Simulation summary

Calculations on an F atom (bonded to Si of the surface; one of 2 alike) of reacted XeF2 (split into Xe (with no bond to the surface) and 2 × F (on Si)) on hydrogen-passivated Si(100)-2×1 surface with a single H on every dimer atom (adsorption density 0.85 nm⁻²) with r2SCAN+rVV10 (remark: other products may be lower) yield a F(adsorbate)-Si(surface) bond distance of 1.62 Å and a height h above the top non-H atom of the adsorbate-free slab of 0.7 Å.